DFT results

Calculations on NbSi4C5 [P3m1] with GFN1-xTB (tight binding) yield a lowest zone-centre optic mode frequency (negative when imaginary) of 79.58 cm^-1.
Calculations on Zr2NiSi2 [P4/mbm] with DFT-PBEsol yield a lowest zone-centre optic mode frequency (negative when imaginary) of 95.65 cm^-1, an e-ph resistivity at 300 K (I ∥ ab) of 60.10 micro-ohm cm, a phonon-induced electrical resistivity in the c direction at 300 K of 60.66 micro-ohm cm, an electron-phonon coupling strength λ of 0.323 and a mean free path l_e of conduction electrons at 300 K of 5.050 nm.
Calculations on PtCu [P4/mmm] with hybrid DFT (HSE06) yield a lowest zone-centre optic mode frequency (negative when imaginary) of 157.4 cm^-1.
Calculations on PtNb2 [I4/mcm] ((001) in-plane biaxial strain of +0.8%) with hybrid DFT (HSE06) yield a lowest zone-centre optic mode frequency (negative when imaginary) of 94.84 cm^-1.
With r2SCAN+D3(BJ), we obtain for zinc metagermanate [P-1] a lowest zone-centre optic mode frequency (negative when imaginary) of 69.31 cm^-1, a mean electronic dielectric constant ε_∞ of 3.152 and an orientationally averaged refractive index in the long-wavelength limit of 1.776.
Calculations on WHfO4 [I41md] with MACE-MPA-0 (machine-learned potential) yield a lowest zone-centre optic mode frequency (negative when imaginary) of 79.22 cm^-1.
Calculations on NiCu2SiO4 [P2/m] (uniaxial [001] strain of +1.6%, laterally clamped) with DFT-PBEsol yield a lowest zone-centre optic mode frequency (negative when imaginary) of 85.01 cm^-1.
Calculations on Zn2Hg2Se3Te [Cm] ((001) in-plane biaxial strain of +2.4%) with Stillinger-Weber (force field) yield a lowest zone-centre optic mode frequency (negative when imaginary) of 55.59 cm^-1.
With CHGNet 0.3.0 (machine-learned potential), we obtain for half-Heusler BiMgCu [F-43m] (3 GPa) a lowest zone-centre optic mode frequency (negative when imaginary) of 89.06 cm^-1.
With DFT (r2SCAN), we obtain for Ca4PI5 [C2/m] a lowest zone-centre optic mode frequency (negative when imaginary) of 40.91 cm^-1.
Calculations on YIn3Sb2Te6 [Cm] with DFT-PBEsol yield a lowest zone-centre optic mode frequency (negative when imaginary) of 38.84 cm^-1.
Calculations on TiAuAgCs2S4 [C222] with DFT (r2SCAN) yield a lowest zone-centre optic mode frequency (negative when imaginary) of 25.36 cm^-1, a mean electronic dielectric constant ε_∞ of 4.944 and an orientationally averaged refractive index in the long-wavelength limit of 2.224.